First-principles data

Q: What does DFT-HSE06 give for Cd4Ta2O9 (Cc)?
A: The calculated smallest direct band-gap energy Eg,dir is 3.89 eV and the calculated Eg^SOC is 3.86 eV.

Task: estimate the DFT-r2SCAN result for a (130)-oriented HfZr2Si surface (P42/n).
Answer: specific surface energy 2.0 J/m^2

Task: estimate the revTPSS result for ThGa (I41/amd).
Answer: mass per unit volume 10.05 g/cm³ and DOS(EF) 1.03 per eV per atom

Task: estimate the DFT-HSE06 result for Mg2InTaO6 (R3).
Answer: calculated smallest direct band-gap energy Eg,dir 5.64 eV

Q: What does vdW-DF3-opt2 give for BaMoS4 (I41/a)?
A: The net spin moment is 0.0 Bohr magnetons per atom.

Q: What does HSE06 with spin-orbit coupling give for HgAl2SiAs4 (I-4)?
A: The HSE06 direct–fundamental gap difference including SOC is 0.00 eV and the HSE06 band gap reduction due to spin-orbit coupling is 0.12 eV.

Q: What does r2SCAN+U give for tetragonal CuCr2O4 (I41/amd)?
A: The ΔEf is -1.9 eV atom⁻¹.
Experimentally, CuCr2O4 (I41/amd) has a formation enthalpy of -1293 kJ/mol (298 K).

Q: What does r2SCAN+U+rVV10 give for Li2CoO2 (P-3m1)?
A: The mass per unit volume is 4.11 g/cm³.

Q: What does r2SCAN+rVV10 give for TaAlSi (Fdd2)?
A: The atomic volume is 15 Å^3/atom.

Q: What does DFT-HSE06 give for ilmenite-type ZnSnO3 (R-3)?
A: The atomic volume is 11 Å^3/atom.

Task: estimate the DFT-PBEsol result for Ca2GeSiN4 (I-4).
Answer: donor level depth EC − ED (hydrogenic model) 26.5 meV, effective Bohr radius of a hydrogenic donor 18.4 Å and ε_static (point-charge screening) 14.8

Q: What does r2SCANh give for Mg8Be8PbSn15P32 (P1)?
A: The atomic volume is 22 Å^3/atom.

Task: estimate the DFT-r2SCAN result for La2RhTaO7 (Imma).
Answer: ΔEf -3.0 eV atom⁻¹

Q: What does DFT-r2SCAN give for a (01-13)-oriented Fe8Ga surface (P-3m1)?
A: The electron work function is 4.8 eV.

Q: What does DFT-r2SCAN give for a (01-12)-oriented NaAgGa2O4 surface (P-3m1)?
A: The specific surface energy is 0.8 J/m^2.

Q: What does DFT-r2SCAN give for a neutral Pd vacancy in BaPdPt2 (P63/mmc)?
A: The total magnetic moment change ΔM upon vacancy formation is 0.00 μB.

Task: estimate the DFT-HSE06 result for Cr2VBO6 (Pnma).
Answer: calculated smallest direct band-gap energy Eg,dir 2.92 eV

Task: estimate the DFT-r2SCAN result for a (110)-oriented Ca2HfO4 surface (Pbam).
Answer: specific surface energy 1.4 J/m^2

Q: What does r2SCAN+D4 give for Pt2Cu (P-3m1)?
A: The calculated electronic band gap is 0.0 eV.

Task: estimate the DFT-r2SCAN result for the (221) surface of Zr5AgIn2 (Cmmm).
Answer: electron work function 4.1 eV

Task: estimate the DFT-r2SCAN result for Cs8Sn7MoI8O48 (C2).
Answer: bulk modulus B 49 GPa

Task: estimate the DFT-r2SCAN result for WSiP3 (R3m).
Answer: ΔEf -0.3 eV atom⁻¹

Task: estimate the DFT-r2SCAN result for CsMo2O6 (Cmmm).
Answer: atomic volume 15 Å^3/atom

Q: What does DFT-r2SCAN give for La3BC2O (Cmcm)?
A: The atomic volume is 17 Å^3/atom.

Q: What does DFT-r2SCAN give for the (10-10) surface of Sc3NiPt2 (P-3m1) (no spin)?
A: The specific surface energy is 1.5 J/m^2.

Task: estimate the DFT-r2SCAN result for the (01-13) surface of Ti2MoN3 (P-3m1) (remark: perhaps lowered by a distortion).
Answer: specific surface energy 1.4 J/m^2

Q: What does DFT-r2SCAN give for the (001) surface of MnPt4 (P2/m)?
A: The non-dissociative H2 adsorption energy with the r2SCAN functional is -0.19 eV.

Task: estimate the a fit to the RPA's screening (on r2SCAN's bands) result for BiAlTeO6 (P312).
Answer: inverse range of the dielectric screening 1.38 Å⁻¹

Q: What does DFT-r2SCAN give for a (30-1)-oriented Sc2Nb2N5H surface (C2) (remark: on (30−1), with the saddle 0.46 eV below the gas)?
A: The energy barrier for dissociating gaseous NH3 on the surface (r²SCAN) is 0.00 eV.

Task: estimate the DFT-r2SCAN result for the (010) surface of BaSr3Hf2O7S (Cmmm).
Answer: specific surface energy 1.1 J/m^2

Q: What does the study of adsorption in HSE06+D4 (starting from r2SCAN's structures) give for a (110)-oriented tetragonal WSi2 surface?
A: The energy of adsorption of hydrogen from D4-corrected HSE06 is -0.42 eV, the energy of adsorption of chlorine from D4-corrected HSE06 is -1.48 eV and the hydrogen adsorption energy minus chlorine adsorption energy using HSE06 with the D4 dispersion correction is 1.06 eV.

Task: estimate the DFT-HSE06 result for Na12Nb4O15(O2) (P1).
Answer: ΔEf -2.2 eV atom⁻¹